With RPBE//rev-vdW-DF2, we obtain for the reaction RuCl2(CO)3* + Zn* → RuCl(CO)3* + ZnCl* on Ru(0001) precovered with 15.7 Zn per nm² (1.59 nm² cell) (remark: the clean surface's cell may differ in width; the clean surface's value is doubtful; it binds differently on the clean surface) a difference in gas-referenced transition-state energy between the covered and clean surfaces (covered − clean) of 2.70 eV. With RPBE//rev-vdW-DF2, we obtain for the reaction Rh(EtCp)(cod)* → Rh(cyclo[CH2CH2CHCHCH2CHCHCH])(EtCp)* + H* on Rh(211) precovered with 7.9 O per nm² (1.78 nm² cell, cod: 1,5-cyclooctadiene) (remark: the layer rearranges into a higher form than its reference, and a lower one may exist; it binds differently on the clean surface) a difference in gas-referenced transition-state energy between the covered and clean surfaces (covered − clean) of 2.01 eV. With rev-vdW-DF2, we obtain for the reaction Ir(MeCp)(cod)* → Ir(cyclo[CCH2CH2CHCHCH2CH2CH])(MeCp)* + H* on Ir(211) precovered with 7.7 NH per nm² (1.82 nm² cell, cod: 1,5-cyclooctadiene) (remark: this method missed its lab check on clean surfaces' barriers; DFT didn't follow the whole path; it binds differently on the clean surface) a difference in gas-referenced transition-state energy between the covered and clean surfaces (covered − clean) of 3.91 eV. With rev-vdW-DF2, we obtain for the loss of one H atom from adsorbed (CH₃)₂NNH₂ to the Mo(110) surface, leaving CH₃N(CH₂)NH₂* and H*, at an oxygen precoverage of 10.7 atoms per nm² (1.12 nm² surface supercell) (remark: this method missed its lab check on clean surfaces' barriers; the layer has a lower arrangement that the search missed; the barrier may be too high, as the path starts above the reactants' lowest state; the layer rearranges into a higher form than its reference, and a lower one may exist) a difference in gas-referenced transition-state energy between the covered and clean surfaces (covered − clean) of 0.91 eV.